Computed values

Mn2CoGaN (P4/mmm) by DFT (PBEsol) => DOS near EF (about ±0.4 eV) 0.878 states/eV per atom, near-EF spin polarization -1.20 %, maximum spin magnetic moment on a single atom 1.405 μB
PbTiCl6 (R3, #146), nanosheet, 1 monolayer by PBE+D3(BJ) (remark: doubtful) => effective mass of electrons 4.55 m₀
(001) Ta2VC3 surface (Immm, #71), t_film = 13.7 Å by PET-MAD-S 1.6 (machine-learned potential) => surface energy 3.61 J m-2
MgLu (P-6m2), (11-20) surface, 6.5 Å film by PET-MAD-S 1.6 (machine-learned potential) => surface energy 1.00 J m-2